Computed values

With the study of a defect (r²SCAN, against HSE06's band edges), we obtain for Rb on the Sr site (Rb(Sr)) in trigonal Mg2SrP2 [P-3m1, #164] an E_f(defect) at EF = (EV + EC)/2 for the most favorable chemical potentials of 0.68 eV.
Calculations on H in an interstitial position (H(i)) in tetragonal Sn2CdMgAs4 [I-4, #82] with the study of a defect (r²SCAN+rVV10, against HSE06's band edges) yield an E_f(defect) at EF = (EV + EC)/2 for the most favorable chemical potentials of 1.29 eV.
Calculations on Se on the Br site (Se(Br)) in orthorhombic Cd2MgLi3Te3Br3 [Pmn21, #31] with the study of a defect (r²SCAN, against HSE06's band edges, with one trapped carrier's self-interaction removed) yield an E_f(defect) at EF = (EV + EC)/2 for the most favorable chemical potentials of 0.29 eV.
Calculations on Si on the P site (Si(P)) in orthorhombic SnP2N4 [Pna21, #33] with the study of a defect (r²SCAN+rVV10, against HSE06's band edges, with one trapped carrier's self-interaction removed) yield an E_f(defect) at EF = (EV + EC)/2 for the most favorable chemical potentials of 0.37 eV.